r2SCAN+rVV10 run on Al(110) slab, initially bare, with S surface coverage of 6.7 atoms per square nanometre, 0.90 nm² supercell (remark: a rebuilt layer, which a real surface needn't reach; from a provisional projection) finished: mean S-Al ICOHP (added S bonded to 3 Al) = -4.64 eV, mean S-Al bond order ICOBI (added S bonded to 3 Al) = 0.67